1. monoclinic hafnium(IV) oxide [P21/c], complex formed by interstitial Li and a Sc dopant on a Hf site, charge +1, spin 1/2, about C1 symmetry, nucleus: Hf with 7 O at 2.04 to 2.21 Å, 2.21 Å from the atom with the most spin: r2SCAN on HSE06 geometries (remark: the isotropic part lacks core polarization) ¹⁷⁷Hf Fermi contact hyperfine interaction -13.0 MHz, dipolar ¹⁷⁷Hf hyperfine coupling constant T (A∥ = a_iso + 2T) -0.37 MHz
2. HfZrO4 (hafnium zirconate) [Pc], complex formed by a W dopant on a Hf site and an Al dopant on a Hf site, polar orthorhombic phase, Hf and Zr in alternate (001) planes, charge 0, spin 1/2, about C1 symmetry, nucleus: Hf with 7 O at 2.03 to 2.26 Å, 3.79 Å from the atom with the most spin: PBEsol on HSE06 geometries (remark: hardly checked against measurements for such a metal; the isotropic part lacks core polarization) ¹⁷⁷Hf Fermi contact hyperfine interaction 3.91 MHz, dipolar ¹⁷⁷Hf hyperfine coupling constant T (A∥ = a_iso + 2T) 0.42 MHz
3. AlN (aluminium nitride), complex formed by an O dopant on a N site and a Hf dopant on an Al site, charge +1, spin 1/2, about C1 symmetry, nucleus: Hf with 3 N at 1.99 to 2.10 Å and 1 O at 2.13 Å, part of the defect and with the most spin: r2SCAN on HSE06 geometries (remark: hardly checked against measurements for such a metal; the orbital term is left out, and may be large; the isotropic part lacks core polarization) ¹⁷⁷Hf Fermi contact hyperfine interaction 188 MHz, dipolar ¹⁷⁷Hf hyperfine coupling constant T (A∥ = a_iso + 2T) 25.9 MHz
4. HfSiO4 [I41/amd], B on Si's site next to F on O's site, charge +1, spin 1/2, about Cs symmetry, nucleus: Hf with 8 O at 2.10 to 2.31 Å, 4.01 Å from the atom with the most spin: r2SCAN on HSE06 geometries (remark: the isotropic part lacks core polarization) ¹⁷⁷Hf Fermi contact hyperfine interaction -7.40 MHz, dipolar ¹⁷⁷Hf hyperfine coupling constant T (A∥ = a_iso + 2T) 1.01 MHz
5. alpha-quartz germanium(IV) oxide [P3121], Hf dopant on a Ge site, charge +1, spin 1/2, about C1 symmetry, nucleus: Hf with 4 O at 1.90 to 2.11 Å, part of the defect, 2.11 Å from the atom with the most spin: DD-PBE0 on HSE06 geometries (remark: the isotropic part lacks core polarization) ¹⁷⁷Hf Fermi contact hyperfine interaction -30.7 MHz, dipolar ¹⁷⁷Hf hyperfine coupling constant T (A∥ = a_iso + 2T) -1.32 MHz